With HSE06, we obtain for triclinic Pt₄CoCu₄La₁₆Ba₇O₄₀ [P1] a formation energy of -2.66 eV per atom.

Calculations on BiSbSe3 [R3m] with HSE06+D3 yield a formation energy of -0.34 eV per atom.